optB88-vdW//rev-vdW-DF2 run on reaction Ti(N(CH3)2)3(Cp)* → Ti(N(CH3)2)3* + (Cp)* on Si-terminated C54-TiSi2(111) (remark: this method puts whole depositions too far uphill; the surface itself rearranges) finished: reaction energy with each species adsorbed separately = -0.25 eV
LAK on r2SCAN geometries run on amorphous In-Ga-Zn-O (In:Ga:Zn = 1:2:1), In atom (bonded to 5 O; 3.91 Å from the defect) at an O vacancy holding one H (charge -1; as H on metal; the missing O was bonded to 1 In and 2 Ga; nearest metals In at 1.6 Å, Ga at 1.7 Å, Ga at 2.0 Å, Zn at 3.4 Å and In at 3.8 Å) (remark: such values missed their lab check, which had only other elements; a learned potential made the glass; metals trap two of the electrons, and in HSE06 such forms are almost never as stable as charge +1) finished: ¹¹⁵In NQCC (C_Q) = -279 MHz